Simulation summary

Task: estimate the DFT (r2SCAN) result for a lead dopant on an iron site (Pb_Fe) in tetragonal FeF3 (ferric fluoride) (space group I4_1/amd) (1 out of 8) (remark: doubtful: two programs disagree under PBEsol).
Answer: substitutional energy 2.20 eV

Task: estimate the PET-MAD-S 1.6 (machine-learned potential) result for Ga substituting for Mo in alpha-MoB2 (space group P6/mmm) (1 in 8).
Answer: substitutional energy 2.26 eV

Task: estimate the DFT-PBEsol result for S substituting for P in YCo2SiP (space group I4mm) (1 in 5).
Answer: substitutional energy 0.55 eV

Task: estimate the r2SCAN+SOC result for Ag substituting for Pd (next to 2 Pd, 6 Ru and 4 Ta) in Ta2Ru3Pd3 (space group Pmmm) (1 in 12) (remark: doubtful: it includes the strain energy of another functional's geometry).
Answer: substitutional energy 1.31 eV

Q: What does PET-OMat-S (machine-learned potential) give for a zinc dopant on a copper site (Zn_Cu) in cubic Rh2CuSi (space group Fm-3m) (1 out of 8)?
A: The substitutional energy is -0.57 eV.

Task: estimate the hybrid DFT (HSE06) result for a magnesium dopant on an indium site (Mg_In) (site 3 of 3) in orthorhombic In3N2P (space group Cmc2_1) (1 out of 12) (remark: doubtful: it includes the strain energy of another functional's geometry).
Answer: substitutional energy -0.45 eV

Q: What does DFT (r2SCAN) give for a lanthanum dopant on a barium site (La_Ba) in rhombohedral Ba3Cr2S6 (space group R-3c) (1 out of 12) (remark: not the ground state)?
A: The substitutional energy is -0.57 eV.

Q: What does hybrid DFT (HSE06) give for an indium dopant on a mercury site (In_Hg) (next to 2 Cl) in monoclinic K2Hg2SO3Cl4 (space group P2_1/m) (1 out of 4)?
A: The substitutional energy is -0.27 eV.

Task: estimate the optB88-vdW result for an aluminum dopant on a tin site (Al_Sn) (site 1 of 3) in orthorhombic Ba2AgIn3Sn4 (space group C222) (1 out of 12) (remark: doubtful: it includes the strain energy of another functional's geometry).
Answer: substitutional energy -0.08 eV

Task: estimate the r2SCAN+D3(BJ)-ATM result for a copper dopant on a palladium site (Cu_Pd) in tetragonal CaPd4Sn2 (space group I4/mcm) (1 out of 16) (remark: doubtful: it includes the strain energy of another functional's geometry).
Answer: substitutional energy 0.73 eV

Task: estimate the DFT (r2SCAN) result for a manganese dopant on a magnesium site (Mn_Mg) in hexagonal MgYAu2 (space group P6_3/mmc) (1 out of 8).
Answer: substitutional energy 0.61 eV

Q: What does DFT (LDA) give for Au substituting for Pd in PdCu4 (space group C2/m) (1 in 6) (remark: doubtful: it includes the strain energy of another functional's geometry)?
A: The substitutional energy is 0.26 eV.

Q: What does DFT-PBEsol give for Hf substituting for Ta in KGeTaS5 (space group P-1) (1 in 6)?
A: The substitutional energy is -0.53 eV.

Task: estimate the DFT (r2SCAN) result for Sb substituting for V in D022 VPt3 (space group I4/mmm) (1 in 8) (remark: doubtful).
Answer: substitutional energy 1.67 eV

Task: estimate the DFT-PBEsol result for a hafnium dopant on a tantalum site (Hf_Ta) in tetragonal Ta2Co (space group I4/mcm) (1 out of 16).
Answer: substitutional energy 0.11 eV

Q: What does HSE06+D3(BJ) give for Ag substituting for Sb in Sb2Se2Te (space group R-3m) (1 in 14) (remark: doubtful)?
A: The substitutional energy is 0.36 eV.

Task: estimate the DFT-PBEsol result for a silver dopant on a palladium site (Ag_Pd) in tetragonal PdF4 (palladium(IV) fluoride) (space group I4_1md) (1 out of 8).
Answer: substitutional energy 2.00 eV

Q: What does SevenNet-0 (machine-learned potential) give for a chromium dopant on a vanadium site (Cr_V) in monoclinic Ba2VS4 (space group P2_1/m) (1 out of 4)?
A: The substitutional energy is 0.79 eV.

Task: estimate the hybrid DFT (HSE06) result for a silver dopant on an iridium site (Ag_Ir) (site 2 of 3) in orthorhombic W2Ir5Pt (space group Amm2) (1 out of 20).
Answer: substitutional energy 2.17 eV

Q: What does hybrid DFT (HSE06) give for a bismuth dopant on a selenium site (Bi_Se) (site 1 of 2) in monoclinic Cu3PSSe3 (space group Cm) (1 out of 12)?
A: The substitutional energy is 1.86 eV.

Task: estimate the MS0 result for a chlorine dopant on an oxygen site (Cl_O) in rhombohedral Zr3O (space group R-3c) (1 out of 8) (remark: doubtful: it includes the strain energy of another functional's geometry).
Answer: substitutional energy 4.94 eV

Q: What does DFT (r2SCAN) give for an antimony dopant on a magnesium site (Sb_Mg) in trigonal MgLaCuP2 (space group P3m1) (1 out of 6)?
A: The substitutional energy is 3.45 eV.

Q: What does DFT-PBEsol give for a phosphorus dopant on an oxygen site (P_O) in rhombohedral Sr3ScCrO6 (space group R-3c) (1 out of 24) (remark: not the ground state)?
A: The substitutional energy is 6.41 eV.

Q: What does rev-vdW-DF2 give for a platinum dopant on a silicon site (Pt_Si) in FeB-type titanium monosilicide (1 out of 16) (remark: doubtful: it includes the strain energy of another functional's geometry)?
A: The substitutional energy is 0.46 eV.

Q: What does hybrid DFT (HSE06) give for Fe substituting for Pt in NiAs-type PtSn (space group P63/mmc) (1 in 16)?
A: The substitutional energy is 1.73 eV.

Task: estimate the rev-vdW-DF2 result for Ni substituting for Pb in α-PbO (space group P4/nmm) (1 in 16) (remark: doubtful).
Answer: substitutional energy 1.04 eV

Task: estimate the hybrid DFT (HSE06) result for a germanium dopant on a silicon site (Ge_Si) in orthorhombic La5Si2Sb (space group Fmmm) (1 out of 8) (remark: doubtful: this method may have relaxed the cell to another structure than the given one).
Answer: substitutional energy -0.44 eV

Q: What does DFT (r2SCAN) give for a germanium dopant on a zinc site (Ge_Zn) in stannite copper zinc tin sulphide (1 out of 4)?
A: The substitutional energy is 2.53 eV.

Q: What does rVV10 give for an yttrium dopant on a hafnium site (Y_Hf) (site 2 of 2) in hexagonal Hf2Pt3Ni3 (space group P6_3/mmc) (1 out of 12) (remark: doubtful: it includes the strain energy of another functional's geometry)?
A: The substitutional energy is 0.28 eV.

Task: estimate the MACE-MPA-0+D3(BJ) (machine-learned potential) result for a boron dopant on a beryllium site (B_Be) in tetragonal BeHgS2 (space group P-4m2) (1 out of 8).
Answer: substitutional energy 2.25 eV

Task: estimate the DFT (r2SCAN) result for Ga substituting for Cu (site 1 of 2) in Cu3AsS4 (space group I-42m) (1 in 12).
Answer: substitutional energy -0.09 eV

Task: estimate the DFT (r2SCAN) result for an aluminum dopant on a zinc site (Al_Zn) (site 1 of 2) in monoclinic Sr2Zn2As3 (space group C2/m) (1 out of 12).
Answer: substitutional energy 0.16 eV